DFT results

Formula & Case & Functional & Length of the new C-H bond in the product [Å] \\
\hline
α-cristobalite SiO2(101) with 4.9 single silanols per nm² & etch step (*CH2)Si(CH3)3 + HF(g) + NH3(g) → *CH3 + NH3(g) + SiF(CH3)3(g) (HF breaking the last Si-C back bond, with NH3 as the proton's relay), 1.63 nm² cell & r2SCAN+rVV10 & 1.09 \\